First-principles data

Within r²SCAN+U, TlFe₂SnO₆ (P1) is found to have a nearest neighbours (Fe–O) of 1.98 Å, a nearest neighbours (Sn–O) of 2.04 Å and a nearest neighbours (Tl–O) of 2.16 Å.
Ba₁₂Sr₃Mg (P4/mmm) was studied in r²SCAN, where its nearest neighbours (Ba–Ba) equals 4.14 Å, its nearest neighbours (Ba–Mg) equals 4.14 Å and its nearest neighbours (Ba–Sr) equals 4.34 Å.
Within r²SCAN+rVV10, C₁₃H₁₆ClN₃O₂S (P1̄) is found to have a nearest neighbours (H–O) of 0.97 Å, a nearest neighbours (H–N) of 1.02 Å, a nearest neighbours (C–H) of 1.08 Å, a nearest neighbours (C–O) of 1.24 Å, a nearest neighbours (C–N) of 1.33 Å and a nearest neighbours (C–C) of 1.35 Å.
Cs₃ThPu₂Se₆ (C2/m) was studied in r²SCAN+rVV10, where its nearest neighbours (Th–Se) equals 2.93 Å, its nearest neighbours (Pu–Se) equals 2.99 Å and its nearest neighbours (Cs–Se) equals 3.58 Å.